| formula | system | method | remark | result |
|---|---|---|---|---|
| bare Al(111) | ordered monolayer of the phosphonic acid C8H19O3P (R-PO(OH)2 → RPO3H* + ½ H2, R = octyl), 4.84 molecules per nm², 1 per cell | rev-vdW-DF2 | - | N_gauche in the tails 0 per cell; average number of bonds anchoring the adsorbate to the surface 2 per molecule; bond length ⟨r(O_mol–Al_surf)⟩ 1.96 Å |
| bare tetragonal SrTiO3(001), TiO2-ended | ordered monolayer of the carboxylic acid C5H10O2 (R-COOH → RCOO* + H*, R = butyl, H* on a surface anion), coverage 3.3 molecules nm⁻², 1 per surface cell | rev-vdW-DF2 | - | N_gauche in the tails 0 per cell; average number of bonds anchoring the adsorbate to the surface 2 per molecule; bond length ⟨r(O_mol–Ti_surf)⟩ 2.06 Å |
| bare (010) facet of the β polymorph of Ga2O3 | ordered monolayer of the carboxylic acid C19H38O2 (R-COOH → RCOO* + H*, R = octadecyl, H* on a surface anion), coverage 2.91 molecules nm⁻², 2 per surface cell | rev-vdW-DF2 | - | N_gauche in the tails 0 per cell; average number of bonds anchoring the adsorbate to the surface 2 per molecule; bond length ⟨r(O_mol–Ga_surf)⟩ 2.02 Å |
| hydroxylated m-ZrO2 (-111) facet with 4.5 bridging OH groups per nm² | ordered monolayer of the silanetriol C8H20O3Si (O-H* + R-Si(OH)3 → O-Si(OH)2R* + H2O, R = octyl), coverage 4.51 molecules nm⁻², 2 per surface cell | rev-vdW-DF2 | the silanes aren't cross-linked; includes a rearrangement of the surface | N_gauche in the tails 0 per cell; average number of bonds anchoring the adsorbate to the surface 2 per molecule; bond length ⟨r(Si_mol–O_surf)⟩ 1.64 Å; bond length ⟨r(O_mol–Zr_surf)⟩ 2.40 Å |